With r2SCAN, we obtain for Cu3ScY2 (space group P4/mmm) a n(Y 4d) per atom summed over filled states of 2.3, an EF-referenced center of mass of the occupied Y 4d partial DOS of -2.00 eV, a n(Sc 3d) per atom summed over filled states of 1.9, an EF-referenced center of mass of the occupied Sc 3d partial DOS of -1.86 eV, a n(Cu 3d) per atom summed over filled states of 9.7 and an EF-referenced center of mass of the occupied Cu 3d partial DOS of -3.23 eV.